## Mn5Zn3O8 (space group I-43m, no. 217)
r²SCANh results
calculated lowest direct bandgap: 1.34 eV
theoretical density: 4.96 g/cm3
energy above the convex hull of competing phases: 15 meV atom⁻¹

## Tc5ReSr4Ba2O18 (space group I4/mmm, no. 139)
HSE results
theoretical density: 7.00 g/cm3
energy above the convex hull of competing phases: 12 meV atom⁻¹